First-principles data

Ti4Os3Be [P4/mmm, tetragonal] was studied in derived from VASP (r²SCAN) and from the RPA on formation and cohesion (on r²SCAN's orbitals), where its ΔEf(RPA) − ΔEf(DFT) equals 0.084 eV per atom. NiCuAl [P-3m1, trigonal] was studied in derived from ABINIT (r²SCAN) and from the RPA on formation and cohesion (on r²SCAN's orbitals), where its ΔEf(RPA) − ΔEf(DFT) equals 0.03 eV per atom.